{"compound": "interfacial N dangling bond backed by three Ga, with Cl added, in Si3N4 on the polar faces of Al0.25Ga0.75N", "system": "1.0 Å into the Al0.25Ga0.75N from interface 2, the N face, (000-1), of Al0.25Ga0.75N against Si3N4", "method": "hybrid DFT (HSE06)", "remark": "one site in one model; a lower structure may be missing; the passivant also bonds to other atoms; this method missed its lab check", "ε(+2/+1) − E_VBM, Al0.25Ga0.75N [eV]": 0.91, "ε(+1/0) − E_VBM, Al0.25Ga0.75N [eV]": 1.26}